Ca5ScAu6 in Cmmm was studied in r²SCAN, where its average Ca Bader charge equals 1.38 e, its average Sc Bader charge equals 1.64 e and its average Au Bader charge equals -1.42 e. CaRuGa in P4/nmm was studied in r²SCAN, where its absorption cross section per particle volume (C_abs/V) for a small sphere immersed in water, 400 to 700 nm equals 15 μm²/μm³ and its absorption cross section per particle volume (C_abs/V) for a small sphere immersed in water, 700 to 1350 nm equals 6.1 μm²/μm³. Within r²SCAN, SrZnIn in P-6m2 is found to have a Re(ε) at 633 nm of -9.9 and an imaginary permittivity ε″ at 633 nm of 14. Within r2SCAN shifted to the HSE06 gap+SOC, sodium lead neptunium oxide (NaPb₂NpO₆) in P2₁/c is found to have a computed optical absorption onset relative to E_g of 0.03 eV, a lowest photon energy with direct absorption coefficient α_dir ≥ 10 μm⁻¹ of 3.53 eV, a 589 nm absorption coefficient due to k-conserving transitions of 0.00 per μm and an ideal solar cell efficiency for a 0.5 μm thick absorber with direct absorption only of 16.4 %. Within r2SCAN+rVV10, Cs2CrVS4 in Fddd is found to have a magnetic moment per atom of 0.62 μ_B/atom. Ca₂YMg₃ intermetallic in P4/mmm was studied in r²SCAN, where its density of states at the Fermi level equals 0.76 per eV per atom. Ba3In4Ge2 in C2/m was studied in r²SCAN, where its density of states at the Fermi level equals 0.35 per eV per atom. titanium nickel antimonide (Ti₂NiSb) in P2₁/m was studied in r²SCAN, where its interband ε_2 averaged over 800–2500 nm equals 33. LaScGa₂ intermetallic in P4/mmm was studied in r²SCAN, where its average volume per atom equals 22.4 Å3/atom. cobalt silicide (CoSi₄) in I4/mmm was studied in r²SCAN, where its interband ε_2 averaged over 800–2500 nm equals 28. Within r2SCAN+U, Na4NiPd3O8 in C2/m is found to have an EFG tensor eigenvalue V_zz for Ni of 10.8 ×10²¹ V/m², an asymmetry parameter of the electric field gradient at Ni of 0.13, a modulus of the nickel nuclear quadrupole coupling e²Qq/h of 42.1 MHz and a highest-frequency Ni NQR line of 21.1 MHz. Within r²SCAN, copper gallium zirconium selenide (CuGaZrSe₃) in Cmcm is found to have a r2SCAN band gap before spin-orbit correction of 0.59 eV. Within r²SCAN, SrAsO₃ in Cm is found to have a shortest As–O distance of 1.67 Å and a shortest Sr–O distance of 2.41 Å. CaMg11Al in C2/m was studied in r²SCAN (remark: metallic, and in good metals electrons carry most of the heat), where its bulk modulus divided by modulus of rigidity equals 1.46, its longitudinal speed of sound equals 6.42 km/s, its S-wave velocity V_S equals 3.84 km/s, its average speed of sound equals 4.25 km/s, its Debye temperature T_D equals 441 K and its minimal lattice thermal conductivity (k_min) equals 0.96 W/(m·K). Ti₄Nb₄Rh intermetallic in I4/mmm was studied in r²SCAN, where its formation energy from the elements equals -0.18 eV atom⁻¹. Within r²SCAN, Sr₂RhPtZn₆ intermetallic in Fm-3m is found to have a Rh 4d orbital occupancy per atom of 8.9, a barycentre of the filled part of the Rh 4d band referenced to the Fermi energy of -2.74 eV, a Pt 5d orbital occupancy per atom of 9.4, a barycentre of the filled part of the Pt 5d band referenced to the Fermi energy of -3.75 eV, a Zn 3d orbital occupancy per atom of 10 and a barycentre of the filled part of the Zn 3d band referenced to the Fermi energy of -7.22 eV. hafnium zirconium nitride (HfZr₅N₅) in C2/m was studied in r²SCAN, where its EFG tensor eigenvalue V_zz for Hf equals 11.0 ×10²¹ V/m², its asymmetry parameter of the electric field gradient at Hf equals 0.70, its modulus of the hafnium nuclear quadrupole coupling e²Qq/h equals 895 MHz and its highest-frequency Hf NQR line equals 182 MHz. LaTeI in Pmmn was studied in HSE06, where its computed electronic band gap equals 2.58 eV. Within r²SCAN, WCrMn intermetallic in Imma (remark: metallic, and in good metals electrons carry most of the heat) is found to have a bulk modulus divided by modulus of rigidity of 2.28, a longitudinal speed of sound of 5.44 km/s, a S-wave velocity V_S of 2.86 km/s, an average speed of sound of 3.20 km/s, a Debye temperature T_D of 406 K and a minimal lattice thermal conductivity (k_min) of 1.1 W/(m·K). scandium zirconium iridium telluride (Sc₃Zr₃IrTe₂) in P-62m was studied in r²SCAN, where its density of states at the Fermi level with spin-orbit coupling equals 0.70 per eV per atom. Within r²SCAN, Ni4Zn3Ga2 in C2/m is found to have a Ga 4p orbital occupancy per atom of 3.0 and a barycentre of the filled part of the Ga 4p band referenced to the Fermi energy of -4.45 eV. SrRh3BAs in Cmcm was studied in r²SCAN, where its interband part of Im ε(ω) at a photon energy of 3 eV equals 11 and its interband part of Im ε(ω) at a photon energy of 5 eV equals 6.1. ScMnZn₁₇ intermetallic in R3m was studied in r²SCAN, where its formation energy from the elements equals -0.09 eV atom⁻¹. Within HSE06, SrCaPCl in P3m1 is found to have a computed electronic band gap of 2.74 eV.